Simulation summary

Crystal, Case, Method, Result
NiAs-type IrSn, -, r2SCAN, "energy width of the hyperbolic regime 0.00 eV; CIELAB chroma 5; color coordinate L* 79; color coordinate a* 2; b* (yellowness/blueness) 5; minimum principal-axis plasma energy ħω_p,min 5.25 eV"
B3 MgTe, temperature: 300, HSE06, "lattice thermal conductivity along the c axis at 300 K (BTE, HSE06) 17.83 W/(m·K)"